HSE run on K2AlRhSeS3 (Cm), m/n superlattice, m = 2, n = 2 finished: average distance between Rh and its 6 nearest neighbours = 2.432 Å, average distance between Al and its 6 nearest neighbours = 2.483 Å